{"compound": "Rh3Pt2AgAs6Se6", "space_group": "P-3, No. 147", "method": "a learned potential, on a structure that the potential relaxed and DFT didn't", "volume by a learned potential, on a structure that it relaxed and DFT didn't [Å³ per atom]": 18.17, "formation energy by a learned potential, on a structure that it relaxed and DFT didn't [eV per atom]": -0.490, "energy above rivals by a learned potential, on a structure that it relaxed and DFT didn't [meV per atom]": 61}
{"compound": "Ga2MgAs2Te2Se2", "space_group": "R-3m, No. 166", "method": "a learned potential, on a structure that the potential relaxed and DFT didn't", "volume by a learned potential, on a structure that it relaxed and DFT didn't [Å³ per atom]": 25.21, "formation energy by a learned potential, on a structure that it relaxed and DFT didn't [eV per atom]": -0.469, "energy above rivals by a learned potential, on a structure that it relaxed and DFT didn't [meV per atom]": 163}
{"compound": "NiCa4Ge", "space_group": "Cmce, No. 64", "method": "a learned potential, on a structure that the potential relaxed and DFT didn't", "volume by a learned potential, on a structure that it relaxed and DFT didn't [Å³ per atom]": 28.35, "formation energy by a learned potential, on a structure that it relaxed and DFT didn't [eV per atom]": -0.268, "energy above rivals by a learned potential, on a structure that it relaxed and DFT didn't [meV per atom]": 95}
{"compound": "InZrY", "space_group": "I4/mmm, No. 139", "method": "a learned potential, on a structure that the potential relaxed and DFT didn't", "volume by a learned potential, on a structure that it relaxed and DFT didn't [Å³ per atom]": 25.90, "formation energy by a learned potential, on a structure that it relaxed and DFT didn't [eV per atom]": -0.385, "energy above rivals by a learned potential, on a structure that it relaxed and DFT didn't [meV per atom]": 58}
{"compound": "Ga3O4", "space_group": "Fd-3m, No. 227", "method": "a learned potential, on a structure that the potential relaxed and DFT didn't", "volume by a learned potential, on a structure that it relaxed and DFT didn't [Å³ per atom]": 10.76, "formation energy by a learned potential, on a structure that it relaxed and DFT didn't [eV per atom]": -1.920, "energy above rivals by a learned potential, on a structure that it relaxed and DFT didn't [meV per atom]": 250}
{"compound": "Sc3Se3S", "space_group": "I4132, No. 214", "method": "a learned potential, on a structure that the potential relaxed and DFT didn't", "volume by a learned potential, on a structure that it relaxed and DFT didn't [Å³ per atom]": 21.43, "formation energy by a learned potential, on a structure that it relaxed and DFT didn't [eV per atom]": -1.978, "energy above rivals by a learned potential, on a structure that it relaxed and DFT didn't [meV per atom]": 29}
{"compound": "Nb2ZrN", "space_group": "P4/nmm, No. 129", "method": "a learned potential, on a structure that the potential relaxed and DFT didn't", "volume by a learned potential, on a structure that it relaxed and DFT didn't [Å³ per atom]": 14.94, "formation energy by a learned potential, on a structure that it relaxed and DFT didn't [eV per atom]": -0.940, "energy above rivals by a learned potential, on a structure that it relaxed and DFT didn't [meV per atom]": 16}
{"compound": "Al3Zr3N", "space_group": "Fd-3m, No. 227", "method": "a learned potential, on a structure that the potential relaxed and DFT didn't", "volume by a learned potential, on a structure that it relaxed and DFT didn't [Å³ per atom]": 16.28, "formation energy by a learned potential, on a structure that it relaxed and DFT didn't [eV per atom]": -0.905, "energy above rivals by a learned potential, on a structure that it relaxed and DFT didn't [meV per atom]": 36}